DFT results

Q: What does BEEF-vdW give for neutral V_Mg in ordered Mg0.5Hg0.5S [Pmc21] (32-atom cell) (remark: doubtful: the moment doesn't fit the electron count, so bands are partly filled on this k-mesh)?
A: The net spin moment of the cell is 1.885 μB and the largest spin moment on one atom is 0.186 μB.

Task: estimate the r2SCAN result for a neutral Ga vacancy (site 7 of 8) in Ga8PAs4Sb3 [R3m] (48-atom cell) (remark: doubtful).
Answer: net spin moment of the cell 1 μB